Simulation summary

Compound, Symmetry, System, Functional, Remark, Result
GaCoB2O6, R-3, "Cd_Ga, 1 of 4 replaced", DFT (r2SCAN), "doubtful: the moment doesn't fit the electron count, so bands are partly filled on this k-mesh", net spin moment of the cell 16.42 μB; largest spin moment on one atom 3.167 μB
Nb3Te2, I4/mmm, "I_Te, 1 of 10 replaced", r2SCAN+D3(BJ), -, substitution energy 0.7 eV
MnTaGe, P-62m, "W_Ta, 1 of 9 replaced", HSE03, -, density of states within about 0.4 eV of the Fermi level 0.414 states/eV per atom; spin polarisation near the Fermi level 27.15 %; net spin moment of the cell 29.12 μB; largest spin moment on one atom 3.599 μB
Ru2PtCuAl2, P4/mmm, "Zn substituting for Pt, 1 in 4", MS-PBEl, -, substitution energy 1.7 eV
LaIr2PdAl4, R-3m, "(10-10) surface, 6.1 Å film", DFT (PBEsol), -, work function 3.5 eV
Cs2Se, -, "film with its surfaces parallel to the (010) planes, slab thickness of about 10 Å", HSEsol, -, ionization potential 3.1 eV
Rh3Ti2Mg, P4/mmm, "B_i^{×}, 24-atom supercell, elemental reference states", r2SCAN+SOC, -, defect formation energy 1.5 eV
(10-11) Rh4Ir surface, R-3m, 6.9 Å thin film, hybrid DFT (HSE06), -, density of states within about 0.2 eV of the Fermi level 0.938 states/eV per atom
Ga2ZnO4 spinel, -, "Re_Ga, 25% Re-doped", DFT (r2SCAN), "doubtful: the moment doesn't fit the electron count, so bands are partly filled on this k-mesh", computed widest gap near the Fermi level 2.226 eV; computed gap between filled and empty levels 0.000 eV
A15 Nb3Ge, -, "Sn_Ge, 1 of 8 replaced", vdW-DF3-opt1, -, density of states within about 0.4 eV of the Fermi level 1.100 states/eV per atom
CuIrHfSc, F-43m, -, PET-OMat-S (machine-learned potential), -, volume 17 Å³ per atom
(10-10) Ga3FeLa3Ge2 surface, P-62m, 18.5 Å thin film, N12, -, work function 2.5 eV
ordered GaP0.5Sb0.25As0.25, Pm, -, MACE-MPA-0 (machine-learned potential), -, energy of formation -0.3 eV per atom
(110) Al2AuTi3 surface, P4/mmm, 4.0 Å thin film, DFT (r2SCAN), -, work function 4.1 eV
ordered Sb2S0.5Se1.5Te, Cm, "V_Sb^{×} (site 3 of 4), 30-atom supercell, elemental reference states", HSE06+D3(BJ), doubtful: it includes the strain energy of another functional's geometry, defect formation energy 2.3 eV
(110) AlCuMg2 surface, P4mm, 8.5 Å thin film, WC, -, work function 3.9 eV
SnTaS4, C2/m, "freestanding sheet, 5L", mBEEF, -, density of states within about 0.2 eV of the Fermi level 0.400 states/eV per atom
Ag3AsO4, P-43n, -, HISS, -, density of states within about 0.4 eV of the Fermi level 0.000 states/eV per atom
(10-10) Al3CrLa2 surface, P63/mmc, 9.9 Å thin film, DFT (PBEsol), -, density of states within about 0.2 eV of the Fermi level 0.815 states/eV per atom; spin polarisation near the Fermi level -7.92 %; largest spin moment on one atom 3.033 μB
Ga6NiCe, P4/mmm, -, DFT (PBEsol), -, lattice constant a 4.202 Å; lattice constant c 7.768 Å
Ba2CdAsBi, Cmc21, "Si_As, 1 of 6 replaced", DFT (LDA), -, computed gap between filled and empty levels 0.000 eV
Al4In3AsSb6, R3m, "Sb_i^{×}, 42-atom supercell, elemental reference states", DFT (LDA), doubtful: it includes the strain energy of another functional's geometry, defect formation energy 2.5 eV
ZnPb5S5Te, Cm, "Cl_S (site 1 of 5), 1 of 10 replaced", DFT (r2SCAN), -, lattice constant a 24.10 Å; lattice constant b 4.204 Å; lattice constant c 6.889 Å; mean distance from the doped site to its 5 nearest neighbours 3.100 Å; change in volume per atom 0.238 %
(11-20) Pd5Ir surface, P-6m2, 4.1 Å thin film, hybrid DFT (HSE06), doubtful: it includes the strain energy of another functional's geometry, surface energy 1.6 J/m²